First-principles data

Within DFT (r2SCAN), LuNiPb in No. 189 is found to have a Ni–Pb nearest-neighbor distance of 2.73 angstrom and a Lu–Ni nearest-neighbor distance of 2.94 angstrom. Within DFT (r2SCAN), NiRuIr in No. 40 is found to have a Ru–Ir nearest-neighbor distance of 2.57 angstrom and a Ni–Ru nearest-neighbor distance of 2.58 angstrom. ZnMoF5 in No. 14 was studied in r2SCAN+U, where its Zn–F nearest-neighbor distance equals 1.91 angstrom and its Mo–F nearest-neighbor distance equals 2.03 angstrom. Within r2SCAN+rVV10, C8H20AuClN4O2 in No. 15 is found to have a H–O nearest-neighbor distance of 0.98 angstrom, a N–H nearest-neighbor distance of 1.02 angstrom, a H–C nearest-neighbor distance of 1.09 angstrom, a N–C nearest-neighbor distance of 1.33 angstrom, an Au–C nearest-neighbor distance of 2.05 angstrom and a H–Cl nearest-neighbor distance of 2.12 angstrom. Within DFT (r2SCAN), CoIr3 in No. 194 is found to have a Co–Ir nearest-neighbor distance of 2.65 angstrom. C12H14HgN6S2 in No. 2 was studied in r2SCAN+rVV10, where its N–H nearest-neighbor distance equals 1.02 angstrom, its C–H nearest-neighbor distance equals 1.09 angstrom, its C–N nearest-neighbor distance equals 1.17 angstrom, its C–S nearest-neighbor distance equals 1.63 angstrom and its Hg–N nearest-neighbor distance equals 2.20 angstrom. KBe2F5 in No. 5 was studied in DFT (r2SCAN), where its Be–F nearest-neighbor distance equals 1.49 angstrom and its K–F nearest-neighbor distance equals 2.68 angstrom. Y5NiSb2 in No. 62 was studied in r2SCAN+rVV10, where its Y–Ni nearest-neighbor distance equals 2.72 angstrom and its Y–Sb nearest-neighbor distance equals 3.09 angstrom.